Calculated properties

Compound	Space group	Case	Theory	Remark	Log10 of the solubility in Br atoms per host atom (100 °C)	Log10 of the solubility in Br atoms per host atom (400 °C)	Log10 of the solubility in Br atoms per host atom (800 °C)
Ti5Si3 (pentatitanium trisilicide)	P63/mcm, No. 193	Br interstitial (Br_i), 1 bar Br2 atmosphere, in the absence of compound formation	RPBE on rescaled r²SCAN geometries	not checked against measurements	-10.7	-8.6	-7.5
Al3Sc	Pm-3m	interstitial Br, Br takes a site of Al and pushes that atom out, under 1 bar of Br2, if no compound forms	RPBE on rescaled r²SCAN geometries	not checked against measurements	-61.0	-35.5	-23.6
WC	P-6m2	interstitial Br, Br takes a site of C and pushes that atom out, under 1 bar of Br2, if no compound forms	r²SCAN+rVV10 on rescaled r²SCAN geometries	not checked against measurements; the small cell strains the interstitial, raising its energy	-149.7	-85.1	-55.1